| crystal | space group | case | theory | remark | result |
|---|---|---|---|---|---|
| amorphous ternary oxide containing indium and gallium in a mole ratio of 1 to 1 | - | In atom (bonded to 6 O; to 5 O without the defect; 2.91 Å from the defect) at interstitial H (charge -1; as a hydroxyl; nearest metals Ga at 2.3 Å, Ga at 2.6 Å, In at 2.6 Å, Ga at 2.7 Å and In at 2.7 Å) | HSE06 on r2SCAN geometries | such values missed their lab check, which had only other elements; a learned potential made the glass; metals trap two of the electrons, and in HSE06 such forms are almost never as stable as charge +1; includes a lasting rearrangement of the glass; the sign means little, as η is near 1 | quadrupole coupling C_Q of ¹¹⁵In -208 MHz |
| decomposition of HCN* to CH* + N* on Al/Sc-terminated Al3Sc(111) preloaded with 12.1 N/nm² | - | in-plane cell area 1.16 nm² | RPBE//rev-vdW-DF2 | the surface itself rearranges; the layer rearranges into a higher form than its reference, and a lower one may exist; the layer rearranges into a lower form than its reference; the layer has a lower arrangement that the search missed; may include a further rebuilding of the surface | reverse activation barrier from the separately adsorbed products 2.35 eV |
| gas-phase oxidative addition Rh(C2H4)(acac) + N2H4 → Rh(C2H4)(acac)(NH2)2 | - | acac: acetylacetonate | PBE0-D3(BJ)//ωB97X-D3(BJ) | the same calculation in ωB97M-V missed its lab check on activation energies; spin-contaminated | activation enthalpy at 298 K (from separated reactants, singlet path) 39.0 kJ/mol |
| a single Cl adatom on Rh(100) | - | - | r2SCAN+rVV10 | this method missed its lab check on barriers; the program warned about an electronic state | hopping diffusion barrier in the easiest direction 0.240 eV |
| reaction Hf(N(CH3)2)3(NH2)(Cp)* → Hf(N(CH3)2)3Cp(NH)* + H* on Hf/N-terminated HfN(100) | - | - | rev-vdW-DF2 | this method puts whole depositions too far uphill | reaction energy (each species adsorbed separately) -0.77 eV |
| the second intermediate in the aqueous cleavage of the Si-O bond of Si(OH)2F-OSi(OH)3 (a cluster model of SiO2) by HF | - | 6 further explicit waters, etchant at 1 mol/L, associative path; at this point: adduct | B3LYP-D4/C-PCM | - | Si-O distance (bond to the leaving group) 1.968 Å |
| alpha-aluminium oxide | R-3c, rhombohedral | Si-on-Al substitution (Si_Al), spin-polarized, total moment 1 μB at charge state 0 and 0 μB at charge state -1, not the lowest-energy structure but a metastable one at charge state 0 | DD-r2SCAN | it has rearranged away from the named sites; one charge is never the lowest (negative U); such values missed their lab check | vertical emission energy if radiative (electron capture at charge 0) 0.96 eV; vertical photoionization energy (electron release from charge -1) 5.25 eV; vertical emission energy if radiative (hole capture at charge -1) 4.90 eV; vertical photoionization energy (hole release from charge 0) 9.19 eV |
| hydroxylated hexagonal La2O3(0001) surface with 10.0 OH/nm² | - | band of the O-H stretch of weakly hydrogen-bonded OH bonded to three La (2 modes per cell) at the reacting site after the step O-H* + MoO2Cl2 → O-MoO2Cl* + HCl, in-plane cell area of 1.2 nm² | r2SCAN+rVV10 | such values missed their lab check in r2SCAN+rVV10; one of several forms of this termination; the product may have lower forms | harmonic wavenumber (intensity-weighted mean) 3760 cm-1; harmonic wavenumber with D in place of H 2738 cm-1 |
| amorphous ternary oxide containing gallium and zinc in a mole ratio of 2 to 1 | - | O atom (bonded to 2 Ga and 1 Zn; 3.64 Å from the defect) at an O vacancy (charge +2; the missing O was bonded to 2 Ga and 1 Zn; nearest metals Ga at 2.3 Å, Zn at 2.3 Å, Ga at 2.4 Å, Ga at 3.1 Å and Ga at 3.4 Å) | DFT (r2SCAN) | such values missed their lab check; a learned potential made the glass | quadrupole coupling C_Q of ¹⁷O 5.48 MHz; field-gradient asymmetry η 0.25 |
| gas-phase ligand exchange MoH2(EtCp)2 + AlH3 → MoH3(EtCp) + AlH2(EtCp) | - | - | PBE0-D3(BJ)//ωB97X-D3(BJ) | not checked against measurements | transition-state enthalpy at 298 K (relative to the separated reactants, singlet path, step 1 of 2) 71.2 kJ/mol |
| uncovered amorphous InGaZnO4 | - | band of the Al-O stretch of O bonded to Al and two Zn (one mode per cell) at the reacting site after the step AlMe2* → AlMe* + Me* (earlier: AlMe3 monomer dissociates at its bond to Me), in-plane cell area of 1.2 nm² | r2SCAN+rVV10 | such values missed their lab check in r2SCAN+rVV10; one small patch, and a learned potential made the glass; the product may have lower forms | harmonic wavenumber 842 cm-1; harmonic wavenumber with D in place of H 835 cm-1 |
| single layer of SnS-type GeSe | - | at -4% biaxial strain, in a form that is relaxed from a start with the two planes slid opposite ways, and the metals close together between the chalcogens, on the polar form's lattice | DFT (PBEsol) | not checked against measurements | energy relative to the polar form 37.71 meV per 4-atom cell |
| monoclinic zirconium oxide | - | Pd-on-Zr substitution (Pd_Zr), spin-polarized, total moment 1 μB at charge state -1 and 0 μB at charge state -2, not the lowest-energy structure but a metastable one at charge state -1 | DD-r2SCAN | the host also self-traps holes; such values missed their lab check | vertical emission energy if radiative (hole capture at charge -2) 1.32 eV; vertical photoionization energy (hole release from charge -1) 3.78 eV |
| H/Si(110) at a coverage of one H on every top-layer Si atom | - | etch step Br2(g) → Br (on a further Si) + Br (on the site's own Si), with the surface's Si-Si parted, and Si-H formed (the first reaction of Br2 near the Si-H end group's bond of (*Si)(*SiH)2SiH), simulation cell of 1.25 nm² | HSE06-D3(BJ)//r2SCAN+rVV10 | r2SCAN+rVV10 missed its lab check on barriers; a lower path may exist; another bond may react more easily | activation barrier (from the adsorbed state) 0.96 eV; transition-state energy (relative to the separated reactants) 0.66 eV; reverse barrier 1.16 eV |
| gas-phase dissociative ionization e⁻ + SeCl(NEt2) → Se(NEt2)⁺ + Cl + 2 e⁻ | - | - | r2SCAN-D4//ωB97X-D3(BJ) | not checked against measurements | thermochemical threshold energy at 0 K 10.05 eV |
| SiH3SiHSiH3 adsorbed on Si-terminated IrSi(011) (axes b < a < c) precovered with 7.6 Si per nm² | - | in-plane cell area 1.57 nm² | rev-vdW-DF2 | this method missed its lab check on clean surfaces | formation energy (against SiH4(g) and H2(g)) -1.07 eV |
| gas-phase reaction Ti(N(CH3)2)4 + SiH3NHSiH3 → Ti(N(SiH3)2)(N(CH3)2)3 + HN(CH3)2 | - | second reactant: a molecular model of an imide bridge; surface modeled: silicon nitride | ωB97M-V//ωB97X-D3(BJ) | not checked against measurements | reaction enthalpy at 298 K -27.8 kJ/mol; Gibbs energy of reaction at 100 °C and 1 bar -24.2 kJ/mol; Gibbs energy of reaction at 200 °C and 1 bar -23.8 kJ/mol; Gibbs energy of reaction at 300 °C and 1 bar -23.5 kJ/mol; Gibbs energy of reaction at 400 °C and 1 bar -23.3 kJ/mol |
| Pd_4 on θ-TaN(0001) terminated by 1 ML NH at the next N sites | - | lowest-energy structure found, unreacted with the surface | r2SCAN+rVV10 | this method missed its lab check; the program warned about an electronic state; the slab's magnetism may be an artefact; an idealized termination | binding energy per atom against isolated adatoms (positive if bound) 1.01 eV; energy to detach one atom as an isolated adatom 1.96 eV; binding energy per atom against free atoms (positive if bound) 2.37 eV |
| perovskite superlattice with BaTiO3 and CaTiO3 layered parallel to the (111) plane | - | 1 and 1 cation planes in turn, stress-free, space group R3 | r2SCAN+rVV10 | not checked against measurements | share of O in the valence band edge 0.98; share of Ti in the conduction band edge 0.88; share of O in the conduction band edge 0.11 |
| aqueous H3PO4–H3O⁺ etching of the Si-O bond of Si(OH)2-O in the ring cluster Si(OH)2O(SiH2O)2 (model of strained SiO2) | - | 3 additional explicit water molecules, 1 M preassociated etchant, associative pathway | PBE0-D3(BJ)/SMD//B3LYP-D4 | this method missed its lab check | Gibbs energy barrier at 25 °C (largest rise from the reactants or any minimum reached first) 65.3 kJ/mol; log10 of the Eyring rate per bond in s⁻¹ (25 °C, 1 mol/L of preassociated etchant) 1.3 |
| amorphous Ga-Zn oxide (Ga:Zn = 1:2) | - | O atom (bonded to 1 Ga and 3 Zn at 1.85 to 2.15 Å), defect-free, quenched sample 3 | DFT (r2SCAN) | such values missed their lab check; a learned potential made the glass | quadrupole coupling C_Q of ¹⁷O -2.52 MHz; field-gradient asymmetry η 0.63 |
| monolayer of MoS2, then modified (S replaced by O: 2.9 per nm²) | - | recoil ejection of MoO from the surface, kick along the outward normal to the group MoO as a whole with ligands that it shared with its neighbours, which has 4 Mo-S, 1 Mo-O and 2 O-Mo bonds to the surface and whose Mo lies 1.66 Å below the highest atom, 1.40 nm² cell at 0 K, one trajectory after a recoil of 19.29 eV, the departing fragment being the kicked atoms with any ligands that hung on them, less any that have broken away | r2SCAN molecular dynamics | - | magnetic moment within the departing fragment's atomic spheres (at 9.31 fs) 0.00 μB; magnetic moment within the departing fragment's atomic spheres (at 20.25 fs) 0.86 μB; magnetic moment within the departing fragment's atomic spheres (at 32.72 fs) 1.30 μB; magnetic moment within the departing fragment's atomic spheres (at 46.12 fs) 1.73 μB; magnetic moment within the departing fragment's atomic spheres (at 60.26 fs) 1.87 μB; magnetic moment within the departing fragment's atomic spheres (at 75.11 fs) 1.68 μB |
| reaction NiCl2* + SiH3* → NiCl* + SiH3Cl* on Ni/Si-terminated NiSi(010) (axes b < a < c) | - | - | optB88-vdW//rev-vdW-DF2 | this method puts whole depositions too far uphill; a pose with a barely broken bond is lower | reaction energy (each species adsorbed separately) -0.01 eV |
| monoclinic gallia | - | Li-H pair (Li_Ga–H_i), charge +1, spin 1, on the Ga site with 4 O at a mean 1.84 Å, about Cs symmetry, nucleus: O with 1 Li at 1.88 Å and 2 Ga at 1.89 to 2.00 Å, with the most spin, mean of 2 alike | hybrid DFT (HSE06) | - | isotropic ¹⁷O hyperfine coupling a -31.2 MHz; axial ¹⁷O hyperfine coupling b (A∥ = a + 2b) -61.4 MHz; quadrupole coupling eQVzz/h of ¹⁷O -12.0 MHz; field-gradient asymmetry η 0.55; net spin on the atom (in its Voronoi cell) 0.799 electrons; net s spin on the atom (in its PAW sphere) 0.013 electrons |